Ca6InO8 [Fm-3m, #225], neutral V_{O} center (5-fold site), 30 atoms per supercell by DFT (r2SCAN) → mean outward displacement of first-shell atoms from the defect site 0.187 Å, maximum change in position of a host atom 0.209 Å
CdZn2SSe2 [I-4m2], neutral Zn-on-Cd antisite, 30-atom cell by DFT (r2SCAN) → mean outward displacement of first-shell atoms from the defect site -0.151 Å, maximum change in position of a host atom 0.151 Å
LaY3Te4 [Cmmm, #65], neutral La_{Y} center (site 1 of 2), 32 atoms per supercell by DFT (r2SCAN) → mean outward displacement of first-shell atoms from the defect site 0.098 Å, maximum change in position of a host atom 0.112 Å
La6In2NO [Fm-3m, #225], neutral V_{O} center, 40 atoms per supercell by DFT (r2SCAN) → mean outward displacement of first-shell atoms from the defect site 0.061 Å, maximum change in position of a host atom 0.061 Å
Al6N4PSb [Cm], neutral N vacancy (site 3 of 4), 24-atom cell by DFT (r2SCAN) → mean outward displacement of first-shell atoms from the defect site 0.093 Å, maximum change in position of a host atom 0.384 Å
Ca3Sc2HfAs6 [C2/m], neutral Sc vacancy, 36-atom cell by DFT (r2SCAN) → mean outward displacement of first-shell atoms from the defect site -0.565 Å, maximum change in position of a host atom 1.825 Å
AgAl [P-3], neutral Al vacancy, 36-atom cell by DFT (r2SCAN) → mean outward displacement of first-shell atoms from the defect site -0.051 Å, maximum change in position of a host atom 0.156 Å
Ca3Cu2O5 [Immm], neutral Cu vacancy, 50-atom cell by DFT (r2SCAN) → mean outward displacement of first-shell atoms from the defect site 0.150 Å, maximum change in position of a host atom 0.200 Å
ordered In0.5Al0.5P0.5Sb0.5 [Pmm2, #25], neutral V_{In} center (site 1 of 3), 24 atoms per supercell by DFT (r2SCAN) → mean outward displacement of first-shell atoms from the defect site -0.528 Å, maximum change in position of a host atom 0.584 Å
In5GaAs3Sb3 [Cm, #8], neutral V_{Sb} center (next to 4 In), 36 atoms per supercell by DFT (r2SCAN) → mean outward displacement of first-shell atoms from the defect site -0.207 Å, maximum change in position of a host atom 0.686 Å
ordered SrPd2P0.5As1.5 [P-4m2, #115], neutral Pd_{As} center (4-fold site), 40 atoms per supercell by DFT (r2SCAN) → mean outward displacement of first-shell atoms from the defect site 0.098 Å, maximum change in position of a host atom 0.119 Å
CaPd6As4 [P-6m2, #187], neutral V_{As} center (6-fold site), 33 atoms per supercell by DFT (r2SCAN) → mean outward displacement of first-shell atoms from the defect site 0.040 Å, maximum change in position of a host atom 0.160 Å
TlPO3 [P21/c, #14], neutral V_{O} center (site 3 of 3), 40 atoms per supercell by hybrid DFT (HSE06) → mean outward displacement of first-shell atoms from the defect site -0.293 Å, maximum change in position of a host atom 0.894 Å
Ba3Ga2 [P4/mbm, #127], neutral V_{Ba} center (4-fold site), 30 atoms per supercell by DFT (r2SCAN) → mean outward displacement of first-shell atoms from the defect site 0.126 Å, maximum change in position of a host atom 0.294 Å
ordered Hf0.5Ti1.5SiC3 [P3m1, #156], neutral V_{C} center (site 4 of 6), 48 atoms per supercell by DFT (r2SCAN) → mean outward displacement of first-shell atoms from the defect site -0.002 Å, maximum change in position of a host atom 0.123 Å
Mg4CdZnSe6 [P2/m, #10], neutral V_{Cd} center, 48 atoms per supercell by DFT (r2SCAN) → mean outward displacement of first-shell atoms from the defect site 0.041 Å, maximum change in position of a host atom 0.310 Å